First-principles data

According to PBE, ScInAl2O6 [R3] has a ΔE$_{f}$ of -2.66 eV per atom. At the PBEsol level, CuZnS$_{2}$ [No. 156] shows a unit-cell parameter a of 3.675 Å, a unit-cell parameter c of 6.188 Å, a crystal density of 4.430 g/cm³, a mean NN distance of 2.265 Å and a minimum interatomic distance of 2.248 Å. At the LDA level, ordered ReNi$_{2}$Ga$_{0.5}$Al$_{0.5}$ [No. 12] shows a computed energy gap of 0.00 eV. At the PBE level, ordered Ta$_{0.5}$Nb$_{0.5}$N [No. 187] shows a ΔE$_{f}$ of -1.17 eV per atom.